Computed values

1. α-cristobalite SiO2(101) surface with 4.9 single silanol groups per nm², band of the antisymmetric C-H stretch of CH3 bonded to C (one mode per cell) at the reacting site after the step Hf-O-H* + ZnEt2 → Hf-O-ZnEt* + C2H6 (earlier: HfCl4 binds at O-H and loses Cl as HCl, then H2O replaces the grafted group's Cl with OH, releasing HCl (three times)), simulation cell of 1.6 nm²: rev-vdW-DF2 (remark: the product may have lower forms) average interatomic distance in the bonds that stretch 1.102 Å
2. pristine Si(001)(2×1), band of the Si-H stretch of SiH bonded to Ge and two Si (one mode per cell) at the reacting site after the step SiH3Cl(g) → SiH2Cl* + H* (at the two atoms of one dimer (bare Si and bare Ge)), simulation cell of 2.4 nm²: r2SCAN+rVV10 (remark: the product may have lower forms) average interatomic distance in the bonds that stretch 1.492 Å, Cartesian interatomic force constant along the bond 16.2 eV/Å²
3. clean Mo(110) surface, band of the antisymmetric N-H stretch of NH2 bonded to two Mo (one mode per cell) at the reacting site before the step NH2* → NH* + H* (earlier: NH2 is adsorbed alone), simulation cell of 1.1 nm²: GGA-PBEsol average interatomic distance in the bonds that stretch 1.027 Å
4. NH2/NH-terminated β-Si3N4(10-10) (4.5 NH2 nm⁻², 4.5 NH nm⁻²), band of the Si-N stretch of NH2 bonded to Si (mixed with the motion of the slab's own bonds; one mode per cell) at the reacting site after the step N-H* + SiMe3(NMe2) → N-SiMe3* + HNMe2, simulation cell of 1.3 nm²: HSE06-D3(BJ) (remark: the product may have lower forms) average interatomic distance in the bonds that stretch 1.724 Å
5. amorphous InGaZnO4 with 6.9 OH per nm², band of the O-H stretch of hydrogen-bonded OH bonded to Ga and In (the higher in wavenumber of 2 such; one mode per cell) at the reacting site before the step O-SiH2(NEt2)* + H2O → O-SiH2(OH)* + HNEt2 (earlier: SiH2(NEt2)2 binds at O-H and loses NEt2 as HNEt2), 1.2 nm² cell: rev-vdW-DF2 (remark: one small patch, and a learned potential made the glass) average interatomic distance in the bonds that stretch 0.994 Å
6. Ru(0001), with a quarter layer of O in hcp hollows (2×2), band of the antisymmetric C-H stretch of CH3 bonded to Ru (2 modes per cell) at the reacting site after the step InMe3 → InMe2* + Me*, simulation cell of 1.0 nm²: r2SCAN+rVV10 (remark: the product may have lower forms) average interatomic distance in the bonds that stretch 1.098 Å, Cartesian interatomic force constant along the bond 29.0 eV/Å²
7. bare monoclinic HfO2(-111), band of the C-H stretch of CH3 bonded to Si (one mode per cell) at the reacting site after the step SiMe3Cl → SiMe3* + Cl*, 1.3 nm² cell: rev-vdW-DF2 (remark: the product may have lower forms) average interatomic distance in the bonds that stretch 1.104 Å
8. hydroxylated α-Al2O3(0001), with 15.3 bridging OH per nm², band of the Si-N stretch of N bonded to two C and Si (one mode per cell) at the reacting site before the step O-H* + O-SiMe2(NMe2)* → (O)2SiMe2* + HNMe2 (earlier: SiMe2(NMe2)2 binds at O-H and loses NMe2 as HNMe2), 1.4 nm² cell: rev-vdW-DF2 average interatomic distance in the bonds that stretch 1.776 Å
9. uncovered AlN(10-10), band of the antisymmetric Al-N stretch of N bonded to three Al and Hf (the 3rd highest in wavenumber of 3 such; one mode per cell) at the reacting site after the step Hf(NMe2)4 → Hf(NMe2)3* + NMe2*, simulation cell of 0.9 nm²: r2SCAN+rVV10 (remark: the product may have lower forms) average interatomic distance in the bonds that stretch 1.915 Å, Cartesian interatomic force constant along the bond 7.4 eV/Å²
10. hydroxylated (0001) face of La2O3 in the hexagonal phase with an areal density of 10.0 OH per nm², band of the Hf-Cl stretch of Cl bonded to Hf (one mode per cell) at the reacting site after the step O-H* + O-HfCl3* → (O)2HfCl2* + HCl (earlier: HfCl4 binds at O-H and loses Cl as HCl), simulation cell of 1.2 nm²: GGA-PBEsol (remark: one of several forms of this termination; the product may have lower forms) average interatomic distance in the bonds that stretch 2.418 Å
11. (2×1)-reconstructed Ge(100) surface with each dimer atom capped by a single H, band of the N-C stretch of CH2 bonded to C and N (mixed with the rock of CH3 bonded to N; the higher in wavenumber of 2 such; one mode per cell) at the reacting site after the step Ge-H* + Hf(NEtMe)4 → Ge-Hf(NEtMe)3* + HNEtMe, simulation cell of 1.3 nm²: r2SCAN+rVV10 (remark: the product may have lower forms) average interatomic distance in the bonds that stretch 1.447 Å, Cartesian interatomic force constant along the bond 19.8 eV/Å², contribution of the assigned motion to the band 34 %